First-principles data

## S at the coincidence interface of Rh(111) with N-terminated wurtzite AlN(000-1), one solute atom per 0.75 nm², matched at 4:3 surface cells, rotated by 30°, AlN strained by -0.1% and -0.1%
DFT (PBEsol) results
remark: not checked against measurements; an idealized interface, with no sites tried inside the AlN
segregation energy from a substitutional site in bulk Rh (negative if bound) (most stable site): -1.64 eV

## TS for the gas-phase reaction of C6H5NH2 with Si(OCH3)(OSiH3)3 to give CH3OH and Si(OSiH3)3(NHC6H5), singlet path; second reactant: a molecular model of a methoxy group; surface modeled: silica
ωB97X-D3(BJ) results
H-N distance (breaking bond): 1.02 Å
H-N Mayer bond order (breaking bond): 0.89
Si-O distance (breaking bond): 2.22 Å
Si-O Mayer bond order (breaking bond): 0.23
H-O distance (forming bond): 2.02 Å
H-O Mayer bond order (forming bond): 0.04

## the reaction AlI3* → AlI2* + I* on Mo(110)
r2SCAN+rVV10//rev-vdW-DF2 results
remark: the same calculation in rev-vdW-DF2 missed its lab check; the barrier may be too low, as DFT didn't follow the whole path; it probably has a faster way to split; no saddle, as the path falls straight to the products; a reactant or product has no intact minimum
energy of the proposed path's top relative to the gas-phase reactant: -4.63 eV

## bare Cu(111), bis(cyclopentadienyl)ruthenium adsorbed on a full inhibitor layer of pyridine (bound by pyridine → C5H4N* + ½ H2; 4.7 per nm²), less one molecule per cell,, 1.48 nm² cell
optB88-vdW//r2SCAN+rVV10 results
remark: not checked against measurements
molecular adsorption energy (negative if bound): -0.81 eV

## diamond-cubic Ge (Fd-3m), Ir on Ge's site, net spin 1 μB at charge 0 and 0 μB at charge -1
HISS results
remark: the spin is unsure; such values missed their lab check
emission width at 0 K (electron capture at charge 0): 0.10 eV
emission width at 0 K (hole capture at charge -1): 0.11 eV

## the gas-phase reaction Zr(iBu)4 → Zr(iBu)3 + iBu
PBE0-D3(BJ) results
Zr-C distance to the leaving ligand in the reactant: 2.228 Å
total Wiberg-Mayer bond order to the leaving ligand: 0.85
relaxed force constant of the bond that breaks: 168 N/m
Bader charge on the leaving ligand in the reactant: -0.55 e
electronic dissociation energy to unrelaxed fragments: 352 kJ/mol

## CHC adlayer on the Sc/Si-terminated ScSi(010) surface (c < a < b), in-plane cell area 1.16 nm²
rev-vdW-DF2 results
remark: the surface itself rearranges
work function (7.7 per nm²): 4.01 eV
mean Bader charge per adsorbate (7.7 per nm²): -1.79 e

## the gas-phase dissociative electron attachment e⁻ + CH2FCF3 → CF3CH2⁻ + F, parent molecule: 1,1,1,2-tetrafluoroethane
B2GP-PLYP-D3(BJ)//ωB97X-D3(BJ) results
remark: not checked against measurements
thermochemical threshold energy at 0 K: 3.23 eV

## amorphous InGaZnO4 (cooled at 3 K/ps), In atom (with a share of the trapped electrons; neighbours O at 2.19, 2.24, 2.29 and 2.33 Å; H at 1.96 Å; nearest metal In at 2.93 Å; 1.81 Å from the defect) at an O vacancy holding one H (charge -1; as H on metal; the missing O was bonded to 2 In and 1 Zn; nearest metals In at 1.8 Å, In at 1.8 Å, Zn at 2.0 Å, Ga at 3.0 Å and Ga at 3.4 Å)
HSE06 on r2SCAN geometries results
remark: such values missed their lab check, which had only other elements; a learned potential made the glass; metals trap two of the electrons, and in HSE06 such forms are almost never as stable as charge +1
quadrupole coupling C_Q of ¹¹⁵In: 145 MHz
field-gradient asymmetry η: 0.40

## α-Al2O3 (R-3c), vacancy of Al, charge -1, spin 1, about C1 symmetry, nucleus: O with 3 Al at 1.76 to 1.86 Å, 2.82 Å from the atom with the most spin
r2SCAN on HSE06 geometries results
remark: in a test radical the isotropic part was over 25% off the all-electron value
isotropic ¹⁷O hyperfine coupling a: -3.49 MHz
axial ¹⁷O hyperfine coupling b (A∥ = a + 2b): -4.43 MHz

## In2O3 in the amorphous phase, O atom (neighbours In at 2.07 Å (which has 5 O), In at 2.14 Å (5 O), In at 2.18 Å (5 O), In at 2.33 Å (6 O)), quenched sample no. 4, free of defects
HSE06 ΔSCF on r2SCAN geometries results
remark: not checked against measurements; a learned potential made the glass
core-level O 1s binding-energy shift (relative to its element's mean in the defect-free film): 0.26 eV

## a-SiO2 with an OH site density of 4.1 sites/nm², dimethylbis(methylcyclopentadienyl)hafnium adsorbed on a full inhibitor layer of bis(dimethylamino)dimethylsilane (bound by SiMe2(NMe2)2 + H* → SiC4H12N* + C2H7N; 2.1 per nm²), A = 1.45 nm² per cell
HSE06-D3(BJ)//r2SCAN+rVV10 results
remark: not checked against measurements; one patch of a glass that a learned potential made; the slab has a lower form
molecular adsorption energy (negative if bound): -0.97 eV